* C11b Ti₂Pd, cadmium replacing titanium, 1 out of 18: PBEsol substitution energy 0.9 eV